{"formula": "rhombohedral ordered HgSe0.5Te0.5", "sg": "R-3m, rhombohedral", "xc": "r2SCAN meta-GGA", "formation energy [eV per atom]": -0.06}